Simulation summary

Q: What does r²SCAN give for Cs2Cu3SnF12 in R-3m, #166?
A: The magnitude of the Cu spin magnetic moment with spin-orbit coupling is 0.75 Bohr magnetons and the total spin moment (SOC included) is 1.00 μB per formula unit.

Task: estimate the r²SCAN result for NiPt12Cu6 in R-3, #148.
Answer: magnitude of the Ni spin magnetic moment with spin-orbit coupling 0.63 Bohr magnetons and total spin moment (SOC included) 0.86 μB per formula unit

Task: estimate the r²SCAN result for RbYbO2 in R-3m, #166.
Answer: magnitude of the Yb spin magnetic moment with spin-orbit coupling 0.84 Bohr magnetons and total spin moment (SOC included) 0.92 μB per formula unit

Task: estimate the r²SCAN+U result for K6NpO6 in R-3, #148.
Answer: magnitude of the Np spin magnetic moment with spin-orbit coupling 1.02 Bohr magnetons and total spin moment (SOC included) 0.95 μB per formula unit

Task: estimate the r²SCAN result for ScZrTi2Sb2 in I4mm.
Answer: magnitude of the Ti spin magnetic moment with spin-orbit coupling 0.77 Bohr magnetons

Q: What does r²SCAN+U+rVV10 give for Tl3Cu2PdBr8 in P-3m1, #164?
A: The magnitude of the Pd spin magnetic moment with spin-orbit coupling is 0.44 Bohr magnetons and the total spin moment (SOC included) is 0.85 μB per formula unit.

Task: estimate the r²SCAN result for BiPdIrO6 in P42nm, #102.
Answer: magnitude of the Ir spin magnetic moment with spin-orbit coupling 0.45 Bohr magnetons and total spin moment (SOC included) 1.26 μB per formula unit

Q: What does r²SCAN+U give for MnPaSi2O8 in I-4m2, #119?
A: The magnitude of the Mn spin magnetic moment with spin-orbit coupling is 3.74 Bohr magnetons and the total spin moment (SOC included) is 4.02 μB per formula unit.

Task: estimate the r²SCAN+rVV10 result for Zr3TeBr7 in P3m1, #156.
Answer: magnitude of the Zr spin magnetic moment with spin-orbit coupling 0.54 Bohr magnetons

Task: estimate the r²SCAN+U result for Rb3Li2PuBr9 in P-3m1, #164.
Answer: magnitude of the Pu spin magnetic moment with spin-orbit coupling 3.82 Bohr magnetons

Task: estimate the r²SCAN+rVV10 result for Cs2Pd3USe6 in Fmmm, #69.
Answer: magnitude of the U spin magnetic moment with spin-orbit coupling 1.75 Bohr magnetons and total spin moment (SOC included) 1.90 μB per formula unit

Q: What does r²SCAN give for Zr2RhPt9 in P4/mmm, #123?
A: The magnitude of the Rh spin magnetic moment with spin-orbit coupling is 1.00 Bohr magnetons.

Q: What does r²SCAN+rVV10 give for Rb2U2VS6 in C2/m?
A: The magnitude of the U spin magnetic moment with spin-orbit coupling is 1.87 Bohr magnetons, the magnitude of the V spin magnetic moment with spin-orbit coupling is 2.27 Bohr magnetons and the total spin moment (SOC included) is 6.77 μB per formula unit.

Q: What does r²SCAN+U give for HgUBr6 in P-1?
A: The magnitude of the U spin magnetic moment with spin-orbit coupling is 1.84 Bohr magnetons.

Task: estimate the r²SCAN result for EuPtGa in Pnma, #62.
Answer: magnitude of the Eu spin magnetic moment with spin-orbit coupling 6.66 Bohr magnetons

Q: What does r²SCAN give for Rb2Co2NpS4 in C2/m, #12?
A: The magnitude of the Co spin magnetic moment with spin-orbit coupling is 2.06 Bohr magnetons, the magnitude of the Np spin magnetic moment with spin-orbit coupling is 3.26 Bohr magnetons and the total spin moment (SOC included) is 1.12 μB per formula unit.